{"compound": "BaCu2O4", "space_group": "I4_1/a, no. 88", "method": "r²SCAN", "high-frequency edge of the phonon DOS [cm^-1]": 676, "highest zone-centre LO frequency [cm^-1]": 676, "mean phonon frequency [cm^-1]": 339, "Debye characteristic temperature from the first moment of the phonon spectrum [K]": 650, "width of the largest phonon bandgap [cm^-1]": 39, "vibrational energy at 0 K [meV/atom]": 63.0}
{"compound": "Sc2InS4", "space_group": "Fd-3m", "method": "r²SCAN", "high-frequency edge of the phonon DOS [cm^-1]": 335, "mean phonon frequency [cm^-1]": 201, "Debye characteristic temperature from the first moment of the phonon spectrum [K]": 387, "width of the largest phonon bandgap [cm^-1]": 7, "vibrational energy at 0 K [meV/atom]": 37.5, "specific heat cv at 298 K [kJ/(kg K)]": 0.480}
{"compound": "Ba2B2O5 (barium pyroborate)", "space_group": "P-1, no. 2", "method": "r²SCAN", "high-frequency edge of the phonon DOS [cm^-1]": 1469, "highest zone-centre LO frequency [cm^-1]": 1468, "mean phonon frequency [cm^-1]": 471, "Debye characteristic temperature from the first moment of the phonon spectrum [K]": 903, "width of the largest phonon bandgap [cm^-1]": 207, "vibrational energy at 0 K [meV/atom]": 87.5}
{"compound": "AgCu2SnF8", "space_group": "C2/m, no. 12", "method": "r²SCAN", "remark": "has imaginary modes; may be too low, without LO-TO splitting", "high-frequency edge of the phonon DOS [cm^-1]": 538}
{"compound": "Rb2MnSe2", "space_group": "Ibam, no. 72", "method": "r²SCAN+rVV10", "high-frequency edge of the phonon DOS [cm^-1]": 236, "highest zone-centre LO frequency [cm^-1]": 236, "mean phonon frequency [cm^-1]": 110, "Debye characteristic temperature from the first moment of the phonon spectrum [K]": 210, "width of the largest phonon bandgap [cm^-1]": 29, "vibrational energy at 0 K [meV/atom]": 20.4}
{"compound": "quadruple perovskite CaCu3Mn4O12", "space_group": "Im-3, no. 204", "method": "r²SCAN+U", "remark": "may be too low, without LO-TO splitting", "high-frequency edge of the phonon DOS [cm^-1]": 707}
{"compound": "ilmenite-type sodium manganese trichloride", "method": "r²SCAN+U", "high-frequency edge of the phonon DOS [cm^-1]": 275, "highest zone-centre LO frequency [cm^-1]": 275, "mean phonon frequency [cm^-1]": 153, "Debye characteristic temperature from the first moment of the phonon spectrum [K]": 294, "width of the largest phonon bandgap [cm^-1]": 0, "vibrational energy at 0 K [meV/atom]": 28.5}
{"compound": "Ca4Ag3F12", "space_group": "Im-3, no. 204", "method": "r²SCAN", "remark": "may be too low, without LO-TO splitting", "high-frequency edge of the phonon DOS [cm^-1]": 426}
{"compound": "Bi2CoO6", "space_group": "P321, no. 150", "method": "r²SCAN+U", "remark": "has imaginary modes; may be too low, without LO-TO splitting", "high-frequency edge of the phonon DOS [cm^-1]": 636}
{"compound": "double perovskite Ba2MgWO6", "space_group": "Fm-3m", "method": "r²SCAN", "high-frequency edge of the phonon DOS [cm^-1]": 811, "mean phonon frequency [cm^-1]": 323, "Debye characteristic temperature from the first moment of the phonon spectrum [K]": 619, "width of the largest phonon bandgap [cm^-1]": 89, "vibrational energy at 0 K [meV/atom]": 60.0, "specific heat cv at 298 K [kJ/(kg K)]": 0.343}
{"compound": "Ca2PdO4", "space_group": "Pbam", "method": "r²SCAN", "high-frequency edge of the phonon DOS [cm^-1]": 625, "highest zone-centre LO frequency [cm^-1]": 625, "mean phonon frequency [cm^-1]": 348, "Debye characteristic temperature from the first moment of the phonon spectrum [K]": 667, "width of the largest phonon bandgap [cm^-1]": 0, "vibrational energy at 0 K [meV/atom]": 64.6}
{"compound": "Ag2Ru2O7", "space_group": "C2/m", "method": "r²SCAN", "remark": "may be too low, without LO-TO splitting", "high-frequency edge of the phonon DOS [cm^-1]": 839}